Computed values

HfMoCo2Si2 (space group Pmn21) was studied in SevenNet-l3i5 (machine-learned potential), where its ΔE$_{f}$ equals -0.74 eV/atom.